We ran HSE06 hybrid DFT on Mg4Zn2S4TeSe (Cm, monoclinic) and found that its lowest ω_opt(Γ) (< 0 if imaginary) is 63.29 cm-1.
When Cs2NaFeCl6 double perovskite (Fm-3m) (+1.5% shear strain between [001] and [110]) is calculated with HSE06 hybrid DFT, the lowest ω_opt(Γ) (< 0 if imaginary) is 45.74 cm-1.
We ran HSE06 hybrid DFT on VWB4 (Immm, orthorhombic) and found that its lowest ω_opt(Γ) (< 0 if imaginary) is -95.04 cm-1.
We ran r2SCAN meta-GGA on YInAl2N4 (I-4) (+1.5% biaxial strain in the (001) plane) and found that its lowest ω_opt(Γ) (< 0 if imaginary) is 174.8 cm-1.
We ran DFT (PBEsol) on Sr4Te3 (R-3m) (+2% uniaxial strain along [11-20], other dimensions held) and found that its lowest ω_opt(Γ) (< 0 if imaginary) is 37.08 cm-1.
We ran DFT (PBEsol) on In2Al3As3Bi2 (R3m, rhombohedral) and found that its lowest ω_opt(Γ) (< 0 if imaginary) is 15.70 cm-1.
When InGa3NAs3 (Pm, monoclinic) (ε_biax = +1% in the (010) plane) is calculated with r2SCAN meta-GGA, the lowest ω_opt(Γ) (< 0 if imaginary) is 59.98 cm-1.
When In2ZnGeN4 (I-4, tetragonal) is calculated with PET-OMAD-S (machine-learned potential), the lowest ω_opt(Γ) (< 0 if imaginary) is 123.7 cm-1.
We ran DFT (PBEsol) on Ag2P2O7 (C2/m, monoclinic) ([001], [010] shear strain component = +3.38%) and found that its lowest ω_opt(Γ) (< 0 if imaginary) is 49.07 cm-1.
We ran PET-OMat-S (machine-learned potential) on Ti4TaCo3 (P4/mmm, tetragonal) (uniaxial strain ε = +1.6% along [110]) and found that its lowest ω_opt(Γ) (< 0 if imaginary) is 63.47 cm-1.
When Pb2Sn2Se2TeS (Cm, monoclinic) (uniaxial strain ε = -1.6% along [010]) is calculated with HSE06 hybrid DFT (remark: doubtful: the cells may differ in a second way, such as a distortion that only some of them made, so their differences needn't come from the stated change), the lowest ω_opt(Γ) (< 0 if imaginary) is 24.88 cm-1.
We ran HSE06 hybrid DFT on AcLuS3 (Cmcm, orthorhombic) (same cell size and shape as AcLuSe3) and found that its lowest ω_opt(Γ) (< 0 if imaginary) is 43.96 cm-1.
We ran GAM on ZrGeO4 (Cmmm) (+3% biaxial strain in the (001) plane, other dimensions held) and found that its lowest ω_opt(Γ) (< 0 if imaginary) is 121.5 cm-1.
When Sc4SbTe4 (C2/m, monoclinic) is calculated with PET-MAD-S 1.6 (machine-learned potential), the lowest ω_opt(Γ) (< 0 if imaginary) is 61.34 cm-1.
When Ba2ZnCd3Ge4 (C222) (on the lattice of Ba2MgCd3Ge4) is calculated with DFT (PBEsol), the lowest ω_opt(Γ) (< 0 if imaginary) is 20.22 cm-1.
When FeSi2 (I4/mcm, tetragonal) is calculated with DFT (PBEsol) (remark: not the ground state), the lowest ω_opt(Γ) (< 0 if imaginary) is 224.3 cm-1.
When M-YTaO4 is calculated with DFT (PBEsol), the lowest ω_opt(Γ) (< 0 if imaginary) is 115.5 cm-1, the average high-frequency dielectric constant is 4.700 and the mean long-wavelength refractive index is 2.168.
We ran MACE-MPA-0 (machine-learned potential) on WPtCd (P4/nmm, tetragonal) (ε_biax = -3% in the (001) plane) and found that its lowest ω_opt(Γ) (< 0 if imaginary) is 30.64 cm-1.
When VPt2S6 (C2/m, monoclinic) is calculated with rVV10, the lowest ω_opt(Γ) (< 0 if imaginary) is -150.3 cm-1.
We ran rVV10 on BClBrI (P21/m, monoclinic) and found that its lowest ω_opt(Γ) (< 0 if imaginary) is 24.11 cm-1.
We ran PET-MAD-S 1.6 (machine-learned potential) on Ti4HfRu (P4/mmm, tetragonal) and found that its lowest ω_opt(Γ) (< 0 if imaginary) is 81.39 cm-1.
When Ti6AgSn2 (P-62m, hexagonal) is calculated with MACE-MPA-0 (machine-learned potential), the lowest ω_opt(Γ) (< 0 if imaginary) is 67.39 cm-1.
When W3MoS5Se3 (P3m1, trigonal) is calculated with GFN1-xTB (tight binding) (remark: doubtful: it relaxed to a cell whose proportions differ from the given one's by over 8%), the lowest ω_opt(Γ) (< 0 if imaginary) is 14.98 cm-1.
When Al2CS (P-4m2) is calculated with PET-OMAD-S+D3(BJ) (machine-learned potential), the lowest ω_opt(Γ) (< 0 if imaginary) is 209.8 cm-1, the orientation-averaged phonon thermal conductivity at 300 K is 81.48 W m⁻¹ K⁻¹, the lattice contribution to the thermal conductivity normal to the c axis at 300 K is 93.81 W m⁻¹ K⁻¹, the lattice contribution to the c-axis thermal conductivity at 300 K is 56.83 W m⁻¹ K⁻¹ and the mean phonon thermal conductivity κph at 300 K, excluding phonon-isotope scattering is 83.12 W m⁻¹ K⁻¹.